First-principles data

MgZn5O6 (space group P-3m1), +1% uniaxial strain along [0001] / r2SCAN / lattice parameter along the a axis: 3.004 Å / c lattice constant: 14.88 Å / ρ: 6.386 g cm⁻³ / average distance from each atom to its closest neighbor: 2.128 Å / min. O–1NN distance: 2.106 Å / d_max from O to its first coordination shell: 2.144 Å
B2ClBr5 (space group Pm) / HSE06+D3 / lattice parameter along the a axis: 6.571 Å / unit-cell parameter b: 7.199 Å / c lattice constant: 6.596 Å / ρ: 2.798 g cm⁻³ / average distance from each atom to its closest neighbor: 1.853 Å / conventional unit cell angle β: 119.7 °
CaRh4P3 (space group P4/mmm) / r2SCAN / lattice parameter along the a axis: 3.964 Å / c lattice constant: 7.616 Å / ρ: 7.558 g cm⁻³ / average distance from each atom to its closest neighbor: 2.436 Å
Ru2La2GeSi (space group P4mm), under an applied pressure of 4 GPa / r2SCAN / lattice parameter along the a axis: 4.251 Å / c lattice constant: 6.910 Å / ρ: 7.723 g cm⁻³ / average distance from each atom to its closest neighbor: 2.643 Å / min. Ge–1NN distance: 2.495 Å / d_max from Ge to its first coordination shell: 2.495 Å
MoWS4 (space group P-6m2), -3% uniaxial deformation along [11-20] / r²SCAN+D3(BJ) / lattice parameter along the a axis: 3.162 Å / c lattice constant: 12.41 Å / ρ: 6.427 g cm⁻³ / average distance from each atom to its closest neighbor: 2.386 Å / min. S–1NN distance: 2.384 Å / d_max from S to its first coordination shell: 2.415 Å
Ge5Si (space group P3m1), -0.8% uniaxial deformation along [0001] / r2SCAN / lattice parameter along the a axis: 3.986 Å / c lattice constant: 9.666 Å / ρ: 4.885 g cm⁻³ / average distance from each atom to its closest neighbor: 2.420 Å / min. Ge–1NN distance: 2.387 Å / d_max from Ge to its first coordination shell: 2.448 Å
chalcopyrite AlCuS2, +2% uniaxial deformation along [001] / r2SCAN / lattice parameter along the a axis: 5.254 Å / c lattice constant: 10.69 Å / ρ: 3.482 g cm⁻³ / average distance from each atom to its closest neighbor: 2.278 Å / min. Cu–1NN distance: 2.308 Å / d_max from Cu to its first coordination shell: 2.308 Å [observed: unstrained AlCuS2 (chalcopyrite, I-42d): a = 5.323, c = 10.44 Å (298 K), density 3.47 g/cm³]
AlNbO4 (space group I-4m2) / r2SCAN / lattice parameter along the a axis: 3.806 Å / c lattice constant: 9.460 Å / ρ: 4.457 g cm⁻³ / average distance from each atom to its closest neighbor: 1.925 Å / mean nearest-neighbour (NN) distance of aluminum for a coordination number of 6: 1.928 Å